DFT results

1. tetragonal Ti4PtLi [P4/mmm], -2.4% biaxial strain in the (110) plane: SCAN+rVV10 density of states within about 0.2 eV of the Fermi level 0.541 states/eV per atom
2. 4H-Cu [P63/mmc]: DFT (PBEsol) density of states within about 0.2 eV of the Fermi level 0.312 states/eV per atom, Drude plasma energy (mean over directions) 8.716 eV, Drude plasma energy (in the basal plane) 8.716 eV, Drude plasma energy (along c) 8.717 eV, resistivity times mean free path, ρλ (mean over directions) 6.696 10⁻¹⁶ Ω m², resistivity times mean free path, ρλ (in the basal plane) 6.561 10⁻¹⁶ Ω m² [expt.: Cu (Fm-3m): plasma energy 8.7 eV (Drude fit with constant interband permittivity), plasma energy 9.3 eV (bulk)]